Simulation summary

Within PW6B95-D3(BJ)//ωB97X-D3(BJ), the gas-phase protolysis Pt(CH3)CpCl2 + HCl → PtCpCl3 + CH4 (remark: the same calculation in ωB97M-V missed its lab check on transition metals' reaction enthalpies) is found to have a ΔH of reaction at 298 K of -20.5 kJ/mol.
Within LAK on r2SCAN geometries, an In atom (bonded to 5 O; 3.29 Å from the defect) at interstitial H (charge +1; as a hydroxyl; nearest metals In at 2.5 Å, In at 2.6 Å, In at 2.6 Å, In at 2.7 Å and Ga at 2.8 Å) in amorphous oxide with a metal composition of In:Ga:Zn = 4:1:1 (remark: such values missed their lab check, which had only other elements; a learned potential made the glass) is found to have a quadrupole coupling constant C_Q of ¹¹⁵In of 182 MHz.
A C atom (in C6H18N3Sn; bonded to 3 H and N; one of 6 alike) of the adsorbed product of the step O-H* + Sn(NMe2)4 → O-Sn(NMe2)3* + HNMe2 on Ge(100)-2×1 surface saturated with H–Ge–Ge–OH dimers, all oriented the same way within a row (surface coverage 0.78 nm⁻²) was studied in PBEsol ΔSCF on r2SCAN+rVV10 geometries (remark: its lab check passed, but had no case like this; the product may have lower forms), where its EB(C 1s) (adsorbate-free surface E_vac = 0, calibrated to one experimental line) equals 290.24 eV.
CHNH₂(ads) on NiAl(100) with Al termination was studied in rev-vdW-DF2 (remark: this method missed its lab check), where its E_f [CH₄(g)/NH₃(g)/H₂(g) reference] equals 0.25 eV.
Within r2SCAN molecular dynamics, one impact of a neutral 25 eV Xe atom on fluorinated monoclinic HfO₂(-111) surface with 18.3 F atoms per nm² (normal incidence, aimed 0.1 Å from the highest Hf atom, on a line passing 0.54 Å from an F 1.8 Å above the top and 0.10 Å from an Hf at the top, slab at 0 K, depths below the host's highest atom, negative above it) (remark: the total energy wasn't well conserved; one trajectory, not a mean) is found to have a ΔPE at 77.2 fs of 13.12 eV, a ΔPE at 104.1 fs of 10.27 eV, a ΔPE at 144.9 fs of 15.38 eV, a ΔPE at 186.9 fs of 13.72 eV, a ΔPE at 228 fs of 12.48 eV and a ΔPE at 270 fs of 11.50 eV.
Within HISS, amorphous indium gallium tin oxide (In:Ga:Sn = 1:1:1 in atomic ratio) with interstitial hydrogen (mean over sites, Fermi level at the conduction band minimum, against ½H₂) (remark: a learned potential made the glass; not checked against measurements; some of its traps are shallow in r2SCAN, and may ionise in a larger cell) is found to have a formation energy of the defect in the -1 charge state of -0.05 eV.
the reaction NiCl2* → NiCl* + Cl* on Ni-terminated δ-Ni2Si(100) (axes b < a < c) precovered with 5.7 Cl per nm² (1.05 nm² cell) was studied in harmonic transition-state theory on optB88-vdW//rev-vdW-DF2 (remark: the same calculation in rev-vdW-DF2 missed its lab check on clean surfaces' barriers; an adsorbed state may be short-lived; the saddle has no imaginary mode on a rigid slab), where its log10 kb (s⁻¹ per site, unit coverages) at 300 °C equals 5.5.
Within r2SCAN+rVV10, tetragonal (P42/nmc) ZrO2 (clamped to the polar phase's (101) plane at +3% biaxial strain, in its own lowest orientation) (remark: the tetragonal cell is distorted, and is tetragonal only on average) is found to have a d_mean(Zr), bond length of 2.144 Å and a d_mean(O), bond length of 2.148 Å.
Within r2SCAN+rVV10, initially bare rutile TiO2(110), after replacing 2.6 O per nm² by S (1.15 nm² cell) (remark: from a provisional projection; sensitive to the slab's thickness) is found to have a bond-averaged S-Ti ICOHP for added S atoms with Ti coordination number 3 of -3.09 eV and a mean BO(S–Ti) by ICOBI, added S bonded to 3 Ti of 0.66.
Interstitial As (Asᵢ) in zinc-blende ZnS (No. 216) was studied in DD-RSH-CAM (remark: a lower state may be missing; a charge may not be stable; this method missed its lab check), where its charge-state transition level (1+/0) referenced to the VBM equals 2.31 eV, its donor ionization energy (1+/0) equals 1.79 eV, its acceptor ionization energy (0/1-) equals 2.54 eV and its charge-state transition level (0/1-) under the CBM equals 1.55 eV.
Within PBE0-D3(BJ) on r2SCAN+rVV10 geometries, the reaction Ti-O + NH3 → Ti-NH2 + H-O of one molecule with one Ti-O bond in amorphous TiSi2O6 (at one 1.79 Å bond picked as typical, with the attacked Ti bonded to 5 O, and the leaving O to 2 Ti at an angle of 120° to the bond) (remark: barely checked against measurements; a learned potential made the glass; probably about 0.2 eV too low, to judge by coupled cluster on molecules; the search is unsure in glasses with a metal; the attacked bond doesn't fully break; a higher saddle may lie on the way) is found to have an energy of the transition state with respect to the separated reactants (free molecule and glass) of 1.07 eV.
Geᵢ diffusion in columbium carbide (No. 225) was studied in DFT (r2SCAN), where its germanium Bader net charge in the minimum-energy state equals -0.54 e, its local magnetic moment on Ge in the most stable configuration equals 0 μ_B, its relaxation volume in the lowest-energy state equals 21.7 Å^3, its closest Ge-C contact in the lowest-energy structure equals 1.93 Å and its closest Ge-Nb contact in the lowest-energy structure equals 2.48 Å.
Within r2SCAN+rVV10, polar Pca2₁ Hf₀.₅Zr₀.₅O₂ containing Sr on 6.25% of cation sites together with compensating O-site vacancies on 3.12% of O sites (biaxially strained (-2%) (111) film, single Hf₁₅Zr₁₅Sr₂O₆₂ SQS, coherent polarization reversal, O-crossing path through Pbcm (cation planes traversed)) (remark: not checked against measurements) is found to have an energy barrier to polarisation reversal, ΔEb of 117.8 meV per formula unit, an energy of the polarization-reversed state with respect to the starting state, for a fixed dopant arrangement of 0.6 meV per formula unit, a spontaneous polarisation along c, taken as half the switched charge of 61.9 μC/cm2 and an out-of-plane spontaneous polarization of 36.9 μC/cm2.
Within LAK with a full core hole on r2SCAN geometries, an O atom (neighbours In at 2.14 Å (which has 5 O), In at 2.15 Å (5 O), In at 2.17 Å (7 O), In at 2.18 Å (6 O)) in amorphous oxide with a metal composition of In:Ga:Zn = 10:1:1 (defect-free, quenched sample 6, rearranged to a lower-energy structure, broadened by 1 eV, energy axis aligned to the experimental ZnO peak) (remark: such values missed their lab check; a learned potential made the glass) is found to have an O K-edge absorption onset at a cross section of 0.25 Mb of 531.92 eV, an O K-edge XAS centroid (528–548 eV) of 538.36 eV, a photon energy of the 1st of 2 absorption maxima at the oxygen K edge of 533.7 eV and a position of the 2nd of 2 oxygen K-edge absorption peaks of 537.6 eV.
polar Pca2₁ HfO₂ containing Sc on 6.25% of cation sites together with compensating O-site vacancies on 1.56% of O sites (biaxially strained (-3%) (111) film, single Hf₃₀Sc₂O₆₃ SQS, coherent polarization reversal, O-crossing path through Pbcm (cation planes traversed)) was studied in DFT (r2SCAN) (remark: the same calculation in r2SCAN+rVV10 missed its lab check; real films switch at far lower fields), where its forward intrinsic coercive field (maximum-slope estimate from the switching path) equals 18.8 MV/cm and its Ec (intrinsic, max. path slope, backward) equals 19.8 MV/cm.
Random substitution of molybdenum by bromine in molybdenum (No. 229) (6.0 defects per 100 lattice sites) was studied in DFT-PBEsol, where its typical spacing from one bromine atom to the closest other bromine atom equals 3.32 Å, its typical nearest-neighbor distance from Br to Mo equals 2.60 Å and its typical spacing from one molybdenum atom to the closest other molybdenum atom equals 2.67 Å.